*MoO₂Cl₂ → *MoO₂Cl + *Cl on NH*-precovered Mo(321), 12.6 NH* nm⁻², A = 1.11 nm²
functional: optB88-vdW//rev-vdW-DF2
remark: the same calculation in rev-vdW-DF2 missed its lab check on clean surfaces' barriers; the saddle has no imaginary mode on a rigid slab
transition-state energy referenced to the vapour-phase reactant: -3.50 eV